Computed values

Formula, Space group, Method, Superconducting temperature by anisotropic Eliashberg theory in r2SCAN [K]
Er₂Pd₃Ga₅, Cmc2₁, anisotropic Eliashberg theory in r²SCAN, 1.1
Nb₂BN, Cmcm, anisotropic Eliashberg theory in r²SCAN, 10.9
HfAs2, Pnma, anisotropic Eliashberg theory in r²SCAN, 0.0
Bi3Te4, R-3m, anisotropic Eliashberg theory in r²SCAN, 5.2
ThNbC₂, Pnma, anisotropic Eliashberg theory in r²SCAN, 1.0
Sc₆O₅, C2/m, anisotropic Eliashberg theory in r²SCAN, 9.2
Rh₄ZnSi₂, P4/mmm, anisotropic Eliashberg theory in r²SCAN, 0.0
Sc₆BeTe₂, P-62m, anisotropic Eliashberg theory in r²SCAN, 2.0
HfVB₄, P6/mmm, anisotropic Eliashberg theory in r²SCAN, 0.2
LaAuTl₂, I4/mmm, anisotropic Eliashberg theory in r²SCAN, 2.2
Sc3SbSe2, C2/c, anisotropic Eliashberg theory in r²SCAN, 1.0
SrPd₄As₂, P4₂/mnm, anisotropic Eliashberg theory in r²SCAN, 0.1